Simulation summary

At the DFT-PBEsol level, Zr diffusion along the Σ7 (21-30)[0001] symmetric tilt grain boundary in hcp Ru (remark: the same calculation in r2SCAN missed its lab check) shows an energy of the substitutional Zr above the most stable state of Zr there of 0.00 eV, an energy of the pair of substitutional Zr and a vacancy on Ru sites above the most stable state of Zr there of 1.19 eV and an energy of the Zr interstitial or interstitialcy above the most stable state of Zr there of 0.99 eV.
At the RPBE level, Zr diffusion in bulk Cu (remark: the same calculation in r2SCAN missed its lab check) shows an energy of the substitutional Zr above the most stable state of Zr there of 0.00 eV and an energy of the pair of substitutional Zr and a vacancy on Cu sites above the most stable state of Zr there of 0.81 eV.
According to DFT-PBEsol, Zr diffusion within the Σ5 symmetric tilt grain boundary with (210) boundary plane and [001] tilt axis in fcc Al (remark: the same calculation in r2SCAN missed its lab check) has an energy of the substitutional Zr above the most stable state of Zr there of 0.00 eV, an energy of the pair of substitutional Zr and a vacancy on Al sites above the most stable state of Zr there of 0.43 eV and an energy of the Zr interstitial or interstitialcy above the most stable state of Zr there of 0.16 eV.